Calculated properties

Q: What does HSE give for N on O's site in wurtzite BeO (space group P63mc) (neutral, 1 unpaired electron)?
A: The distance from N to Be (the 3 nearest Be) is 1.64 Å, the stretching force constant between N and Be (the 3 nearest Be) is 9.5 eV/Å², the distance from N to Be (the 4th nearest Be) is 1.92 Å and the stretching force constant between N and Be (the 4th nearest Be) is 0.4 eV/Å².